Simulation summary

## NiTi2S2Se2 (Cm, #8), under uniaxial strain of -3% in the [100] direction
GFN1-xTB (tight binding) results
remark: doubtful: it relaxed to a cell whose proportions differ from the given one's by over 8%
electronic density of states near the Fermi level (within about 0.2 eV): 1.730 states/eV per atom
strain energy E_s: 2.355 meV atom⁻¹
uniaxial stress (tension positive): -1.807 GPa